{"formula": "Sn6Se2Te3S", "sg": "C2", "xc": "r²SCAN+SOC", "remark": "doubtful: the cell and its end members may not have kept one structure", "mixing energy relative to Sn₃SeTe₂ and Sn₃SeS₂ in the Immm structure [meV atom⁻¹]": 3.790}
{"formula": "Sn₃SeTeS", "sg": "C2", "xc": "HISS", "remark": "doubtful: the cell and its end members may not have kept one structure", "mixing energy relative to Sn₃SeTe₂ and Sn₃SeS₂ in the Immm structure [meV atom⁻¹]": 11.04}
{"formula": "Sn₆Se₂TeS₃", "sg": "C2", "xc": "r2SCAN", "remark": "doubtful: the cell and its end members may not have kept one structure", "mixing energy relative to Sn₃SeTe₂ and Sn₃SeS₂ in the Immm structure [meV atom⁻¹]": 4.282}